aqueous [Cr(H2PO4)2(H2O)4]⁺ (octahedral, quartet, ligand bound by 2 phosphoryl O, protonated at phosphoryl O ×4; ligand, in any protonation state: phosphate) was studied in ωB97M-V/SMD//B3LYP-D4 with no outer waters, where its intrinsic atomic orbital charge on Cr equals 1.56 e, its mean intrinsic atomic orbital charge per H2PO4 ligand equals -0.62 e, its mean intrinsic atomic orbital charge per water ligand equals 0.17 e, its intrinsic atomic orbital charge on the most positive H equals 0.450 e and its spin population on Cr equals 2.92.